First-principles data

Task: estimate the GGA-PBE result for BiSbO4 in #65 (+0.8% uniaxial deformation along [001]).
Answer: longest distance from Sb to its first shell of neighbours 2.108 Å and mean transverse strain -0.246 %